1. rhombohedral Ti5C4O [R-3m], (0001) facet, terminated by a half layer of O, with Ti beneath: r²SCAN tensile surface stress averaged over directions -0.1 N/m